With DFT-r2SCAN, we obtain for Ba20PtRu11O48 [Pm] a DOS effective mass m$_d$* of the conduction band of 6.1 mₑ, a CB effective density of states at 300 K of 3.8e+20 per cm³, a separation between the lowest conduction band and the next one of the same spin of 0.00 eV, a m*$_{DOS}$,h of 13 mₑ, an effective valence band density of states (300 K) of 1.2e+21 per cm³ and a VB1–VB2 splitting in the spin channel of the VBM of 0.01 eV.
Calculations on K$_2$NaH$_2$Cl [P4/mmm] with DFT-r2SCAN yield a DOS effective mass m$_d$* of the conduction band of 0.48 mₑ, a CB effective density of states at 300 K of 8.4e+18 per cm³, a splitting between the lowest and second-lowest conduction bands of 2.06 eV, an effective mass of a hole (m*$_h$) of 2.0 mₑ, a m*$_{DOS}$,h of 3.1 mₑ and an effective valence band density of states (300 K) of 1.4e+20 per cm³.
Calculations on ErHBrCl [P-3m1] with r²SCAN+rVV10 yield a DOS effective mass m$_d$* of the conduction band of 4.4 mₑ, a CB effective density of states at 300 K of 2.3e+20 per cm³, a splitting between the lowest and second-lowest conduction bands of 0.03 eV, an effective mass of a hole (m*$_h$) of 1.6 mₑ, a m*$_{DOS}$,h of 2.3 mₑ and an effective valence band density of states (300 K) of 8.7e+19 per cm³.
Calculations on Rb$_3$PbMn$_2$F$_9$ [P-3m1] with r²SCAN+U yield a DOS effective mass m$_d$* of the conduction band of 2.8 mₑ, a CB effective density of states at 300 K of 1.2e+20 per cm³, a separation between the lowest conduction band and the next one of the same spin of 0.34 eV, an effective mass of a hole (m*$_h$) of 4.6 mₑ, a m*$_{DOS}$,h of 6.4 mₑ and an effective valence band density of states (300 K) of 4e+20 per cm³.
Calculations on BaZnSi$_3$O$_8$ [P-1] with DFT-r2SCAN yield a DOS effective mass m$_d$* of the conduction band of 0.48 mₑ, a CB effective density of states at 300 K of 8.3e+18 per cm³, a splitting between the lowest and second-lowest conduction bands of 1.79 eV, an effective mass of a hole (m*$_h$) of 13 mₑ, a m*$_{DOS}$,h of 12 mₑ and an effective valence band density of states (300 K) of 1.1e+21 per cm³.
Calculations on Na$_2$HgSe$_2$ [I4/mmm] with r²SCAN+rVV10 yield a DOS effective mass m$_d$* of the conduction band of 0.35 mₑ, a CB effective density of states at 300 K of 5.1e+18 per cm³, a splitting between the lowest and second-lowest conduction bands of 3.25 eV, an effective mass of a hole (m*$_h$) of 1.0 mₑ, a m*$_{DOS}$,h of 5.0 mₑ and an effective valence band density of states (300 K) of 2.8e+20 per cm³.
Calculations on K$_2$MnSn$_3$O$_8$ [R3m] with r²SCAN+U yield a DOS effective mass m$_d$* of the conduction band of 0.42 mₑ, a CB effective density of states at 300 K of 6.7e+18 per cm³, a separation between the lowest conduction band and the next one of the same spin of 1.79 eV, an effective mass of a hole (m*$_h$) of 2.8 mₑ, a m*$_{DOS}$,h of 8.1 mₑ and an effective valence band density of states (300 K) of 5.8e+20 per cm³.
Calculations on Li$_4$PdP$_2$S$_8$ [P-1] with DFT-r2SCAN yield a DOS effective mass m$_d$* of the conduction band of 3.3 mₑ, a CB effective density of states at 300 K of 1.5e+20 per cm³, a splitting between the lowest and second-lowest conduction bands of 1.17 eV, an effective mass of a hole (m*$_h$) of 1.7 mₑ, a m*$_{DOS}$,h of 1.8 mₑ and an effective valence band density of states (300 K) of 5.9e+19 per cm³.
With r²SCAN+U+rVV10, we obtain for Cr$_3$Cl$_5$F [Cmmm] a DOS effective mass m$_d$* of the conduction band of 13 mₑ, a CB effective density of states at 300 K of 1.2e+21 per cm³, a separation between the lowest conduction band and the next one of the same spin of 0.00 eV, an effective mass of a hole (m*$_h$) of 12 mₑ, a m*$_{DOS}$,h of 12 mₑ and an effective valence band density of states (300 K) of 1e+21 per cm³.
Calculations on SrPdIrO6 [P-31c] with DFT-r2SCAN yield a DOS effective mass m$_d$* of the conduction band of 16 mₑ, a CB effective density of states at 300 K of 1.6e+21 per cm³, a separation between the lowest conduction band and the next one of the same spin of 0.13 eV, an effective mass of a hole (m*$_h$) of 4.0 mₑ, a m*$_{DOS}$,h of 9.6 mₑ and an effective valence band density of states (300 K) of 7.4e+20 per cm³.
Calculations on Cs$_2$MnI$_4$ [P2$_1$/m] with r²SCAN+U+rVV10 yield a DOS effective mass m$_d$* of the conduction band of 8.0 mₑ, a CB effective density of states at 300 K of 5.7e+20 per cm³, a separation between the lowest conduction band and the next one of the same spin of 0.00 eV, an effective mass of a hole (m*$_h$) of 1.5 mₑ, a m*$_{DOS}$,h of 3.0 mₑ and an effective valence band density of states (300 K) of 1.3e+20 per cm³.
With DFT-r2SCAN, we obtain for chalcopyrite ZnSnN2 [I-42d] a DOS effective mass m$_d$* of the conduction band of 0.057 mₑ, a CB effective density of states at 300 K of 3.5e+17 per cm³, a splitting between the lowest and second-lowest conduction bands of 2.76 eV, an effective mass of a hole (m*$_h$) of 0.99 mₑ, a m*$_{DOS}$,h of 2.6 mₑ and an effective valence band density of states (300 K) of 1.1e+20 per cm³.
With DFT-r2SCAN, we obtain for Ag2IrF6 [P42/mnm] a DOS effective mass m$_d$* of the conduction band of 21 mₑ, a CB effective density of states at 300 K of 2.4e+21 per cm³, a separation between the lowest conduction band and the next one of the same spin of 0.00 eV, an effective mass of a hole (m*$_h$) of 4.4 mₑ, a m*$_{DOS}$,h of 5.6 mₑ and an effective valence band density of states (300 K) of 3.4e+20 per cm³.
With r²SCAN+U, we obtain for Mn$_3$Fe$_2$O$_8$ [Pmn2$_1$] a DOS effective mass m$_d$* of the conduction band of 2.4 mₑ, a CB effective density of states at 300 K of 9.4e+19 per cm³, a separation between the lowest conduction band and the next one of the same spin of 0.09 eV, a spin splitting between the conduction band edges of 1.58 eV, an effective mass of a hole (m*$_h$) of 3.8 mₑ and a m*$_{DOS}$,h of 3.9 mₑ.
Calculations on Li$_3$Mn$_2$PaSe$_6$ [C2/m] with DFT-r2SCAN yield a DOS effective mass m$_d$* of the conduction band of 21 mₑ, a CB effective density of states at 300 K of 2.3e+21 per cm³, a separation between the lowest conduction band and the next one of the same spin of 0.08 eV, an effective mass of a hole (m*$_h$) of 0.96 mₑ, a m*$_{DOS}$,h of 1.6 mₑ and an effective valence band density of states (300 K) of 4.9e+19 per cm³.
Calculations on Li$_2$NiF$_4$ [Imma] with r²SCAN+U yield a DOS effective mass m$_d$* of the conduction band of 14 mₑ, a CB effective density of states at 300 K of 1.3e+21 per cm³, a separation between the lowest conduction band and the next one of the same spin of 0.00 eV, an effective mass of a hole (m*$_h$) of 24 mₑ, a m*$_{DOS}$,h of 18 mₑ and an effective valence band density of states (300 K) of 2e+21 per cm³.